First-principles data

1. monoclinic HfO2 (space group P21/c), Ca on Hf's site next to Ta on Hf's site, charge -2, spin 1/2, about C1 symmetry, nucleus: Hf with 7 O at 2.06 to 2.25 Å, 3.43 Å from the atom with the most spin: HSE06 (remark: hardly checked against measurements for such a metal; the isotropic part lacks core polarization) isotropic ¹⁷⁷Hf hyperfine coupling a 9.65 MHz, axial ¹⁷⁷Hf hyperfine coupling b (A∥ = a + 2b) 0.34 MHz